DFT results

DFT-r2SCAN run on amorphous indium gallium oxide (In:Ga = 1:1) with self-trapped holes forming a peroxide defect of charge +2, on atoms within a few Å of an O site at the VBM, initially bonded to Ga (1.87 Å), In (2.04 Å) and In (2.23 Å) (remark: a learned potential made the glass; not checked against measurements, and a related check on crystals missed; a single hole may be bound too weakly; one site in one model; a lower form of another sort isn't counted) finished: effective correlation energy U = -0.36 eV
transition-state theory on rev-vdW-DF2//r²SCAN+rVV10 run on pristine Mo(110), bis(ethylcyclopentadienyl)ruthenium adsorbed on a full inhibitor layer of pyridine (bound by pyridine → C5H4N* + ½ H2; 4.6 per nm²), less one molecule per cell,, A = 1.54 nm², P = 10 Pa (remark: not checked against measurements; with estimated vibrations) finished: log10 of the equilibrium fractional coverage by the intact molecule, ignoring reactions (250 °C) = -7.5
r²SCAN-D4//PBE0-D3(BJ) run on gas-phase reaction MoBr2 → MoBr + Br finished: bond dissociation enthalpy at 298 K = 325.0 kJ/mol
ωB97M-V//ωB97X-D3(BJ) run on gas-phase dissociation GaMe(NH2) → Ga(NH2) + CH3 (remark: not checked against measurements) finished: bond dissociation energy at 0 K = 1.06 eV
ωB97M-V//ωB97X-D3(BJ) run on homogeneous gas reaction in which PtCl2(CO)2 and Zn(C2H5)2 swap ligands to yield Pt(C2H5)Cl(CO)2 and Zn(C2H5)Cl finished: Eckart tunneling factor at the highest transition state (100 °C) = 1, Eckart tunneling factor at the highest transition state (200 °C) = 1, Eckart tunneling factor at the highest transition state (300 °C) = 1, Eckart tunneling factor at the highest transition state (400 °C) = 1
ωB97M-V//ωB97X-D3(BJ) run on gaseous CH2I2, name: diiodomethane finished: C 2p share of the extra electron's orbital in the fragmented anion = 84 %, I 5p share of the extra electron's orbital in the fragmented anion = 13 %, root-mean-square radius of the extra electron's orbital in the fragmented anion = 1.4 Å
rev-vdW-DF2 run on CoH(PF2)(PF3)* fragmentation step giving CoH(PF2)* + PF3* on a CoAl(110) slab with an Al/Co mixed termination (remark: this method missed its lab check; an earlier saddle may be higher) finished: activation barrier from the adsorbed reactant = 0.71 eV
ωB97X-D3(BJ) run on gaseous MoCp2Cl⁻, singlet, anion of: chlorobis(cyclopentadienyl)molybdenum finished: shortest Mo-C distance (center to ligand) = 2.209 Å, longest Mo-C distance (center to ligand) = 2.304 Å, Mo-Cl distance = 2.540 Å, Cl-Mo-Cp angle = 107 degrees, Cp-Mo-Cp angle = 146 degrees
PBEsol on rescaled r²SCAN geometries run on Ru (ruthenium metal) [P6_3/mmc], free-standing (11-20) nanofilm (thickness 0.68 nm), thickness 5 ML, temperature 300 K, current direction [0001] (remark: not checked against measurements; functionals differ widely on its moments) finished: ballistic conductance per width (Fermi level shifted by -0.2 eV) = 11.0 G₀/nm, ballistic conductance per width (Fermi level shifted by -0.1 eV) = 12.6 G₀/nm, ballistic conductance per width (Fermi level shifted by +0.1 eV) = 12.5 G₀/nm, ballistic conductance per width (Fermi level shifted by +0.2 eV) = 12.3 G₀/nm
PBEsol on r²SCAN+rVV10 geometries run on B1-SrO/B1-BaO (001) superlattice, alternating 1 and 1 cation layers, zero stress, space group P4/mmm, pseudocubic axes with a ≤ b (remark: this method missed its lab check; its symmetry isn't settled) finished: optical permittivity along a = 4.08, optical permittivity along b = 4.08, optical permittivity along c = 4.08
r²SCAN+rVV10 run on rock salt GaN with Ge on 6.25% of the cation sites and compensating vacancies on 2.08% of the cation sites, stress-free, one quasi-random Ga44Ge3N48 cell finished: volume per cation site = 18.61 Å³
DFT-PBEsol run on otherwise clean Si(001)-(2×1) surface, band of the bend of GeH bonded to three Si (2 modes per cell) at the reacting site before the step Cl* + H* → HCl(g) (at neighbouring atoms of two dimers in one row (Si-Cl and Ge-H)), slab model with a cell area of 2.4 nm² (remark: not checked against measurements) finished: infrared intensity (per cell, field normal to the surface) = 0.1 km/mol
DFT-r2SCAN run on H_i defect in amorphous In-Ga-Zn oxide, cation ratio In:Ga:Zn = 10:1:1, charge state +1, H forms a hydroxyl on an O with three In neighbours (2.15, 2.16, 2.33 Å), nearest other O 2.6 Å from H (remark: a learned potential made the glass; this method's wavenumbers just missed their lab check) finished: harmonic O-H stretch wavenumber = 3703 cm-1, O-H bond length = 0.968 Å, Bader charge of H = 0.60 e
ωB97X-D3(BJ) run on gas-phase reaction HfI4 + cyclo[CH2SiH2CH2SiH2] → Hf(CH2SiH2CH2SiH2I)I3, second reactant: a molecular model of a carbosilane ring of two Si; surface modeled: a low-k organosilicate (remark: another of the model's groups binds in the highest saddle, which may lie too low) finished: activation entropy at 298 K and 1 bar (from separated reactants, singlet path) = -181.0 J/(mol K), zero-point contribution to the activation enthalpy (from separated reactants, singlet path) = 5.9 kJ/mol
DFT-PBEsol run on tetragonal (P42/nmc) ZrO2 with Sr on 3.12% of the cation sites and compensating vacancies on 1.56% of the O sites, clamped to the polar phase's (001) plane at -2% biaxial strain, in its own lowest orientation, one quasi-random Zr31SrO63 cell (remark: the same calculation in r2SCAN+rVV10 missed its lab check) finished: energy relative to the polar Pca21 film = 12.0 meV per formula unit
rev-vdW-DF2//r²SCAN+rVV10 run on amorphous SiO2 with 4.1 OH per nm², reaction O-H* + O-SiH3* → (O)2SiH2* + H2 (later ligand exchange; following O-H* + SiH3(NiPr2) → O-SiH3* + HNiPr2; the grafted Si is bonded to one O of the surface), 1.45 nm² cell (remark: not checked against measurements; one patch of a glass that a learned potential made) finished: reaction energy (to the separated products) = -0.65 eV, reaction energy (to the adsorbed products, before desorption) = -0.71 eV, desorption energy of the gaseous product = 0.06 eV
ωB97M-V/SMD//B3LYP-D4 with no outer waters and a literature proton hydration energy run on the aqueous half-reaction [Ce(HO2)(H2O)7]³⁺ + e⁻ ⇌ [Ce(HO2)(H2O)6]²⁺ + H2O, ligand, in any protonation state: peroxide (remark: this method missed its lab check; the method's mean absolute error on like measurements is 0.49 V) finished: standard reduction potential vs SHE = 1.90 V
DFT-PBEsol run on tetragonal P42/nmc ZrO2 with Sc substituting 6.25% of the cation sites and charge-compensating vacancies on 1.56% of the O sites, in-plane lattice fixed to the polar phase's (111) plane at -2% biaxial strain, most stable orientation of this phase, one Zr30Sc2O63 special quasirandom structure (remark: the same calculation in r2SCAN+rVV10 missed its lab check) finished: mean static permittivity (at fixed strain) = 52.5, static permittivity normal to the film (at fixed strain, with its fourfold axis at about 55° to the film's normal) = 74.7, lowest principal static permittivity (at fixed strain) = 20.8, middle principal static permittivity (at fixed strain) = 38.8, highest principal static permittivity (at fixed strain) = 97.9
r²SCAN+rVV10 run on polar orthorhombic (Pca21) Hf0.5Zr0.5O2 with Te on 6.25% of the cation sites, stress-free, one quasi-random Hf15Zr15Te2O64 cell, lowest unconstrained path found for polarization reversal in 32 formula units (remark: not checked against measurements) finished: switching barrier = 51.8 meV per formula unit
DFT-PBEsol run on polar orthorhombic (Pca21) Hf0.5Zr0.5O2, (111) film at 0% biaxial strain, one quasi-random Hf16Zr16O64 cell, uniform polarization reversal through the tetragonal structure (remark: not checked against measurements) finished: switching barrier = 59.5 meV per formula unit, spontaneous polarization (half the charge switched along c) = 54.5 μC/cm²
r²SCAN-D4/SMD//B3LYP-D4 run on HCl-induced splitting of InCl2(H2O)-SbH2 (InSb model cluster) at its In–Sb bond under aqueous conditions, microsolvated by 3 additional H2O, c(preassociated etchant) = 1 mol/L, entering ligand first adds to the metal center (remark: this method missed its lab check; in ωB97M-V/SMD it lies below a neighboring minimum, so is no barrier from that side; includes the metal's uptake of water; the metal may hold too few waters) finished: Gibbs energy of the third transition state relative to the separated reactants (In-Sb breaks, 25 °C) = 23.9 kJ/mol
RPBE//r²SCAN+rVV10 run on MgF2(110) surface, reaction Mg* + F* + SiCl4(g) → MgCl* + SiFCl3(g) at a top Mg atom (originally bonded to 5 F), in-plane supercell area: 1.58 nm2 (remark: not checked against measurements; a state may be metastable) finished: reaction energy of the ligand's uptake = 0.65 eV
PBE0-D3(BJ) run on gas-phase reaction Mo(CO)5(NMe3) → Mo(CO)5 + NMe3 finished: Mo-N distance to the leaving ligand in the reactant = 2.397 Å, total Wiberg-Mayer bond order to the leaving ligand = 0.24, relaxed force constant of the bond that breaks = 91 N/m, Bader charge on the leaving ligand in the reactant = 0.09 e, electronic dissociation energy to unrelaxed fragments = 143 kJ/mol
rev-vdW-DF2 run on AsCl3 in solid form, molecular lattice, space group P212121, primitive-cell Z = 4 finished: density = 2.723 g/cm³, shortest lattice constant = 4.079 Å, middle lattice constant = 9.484 Å, longest lattice constant = 11.432 Å, lowest optical phonon wavenumber at Γ = 28 cm-1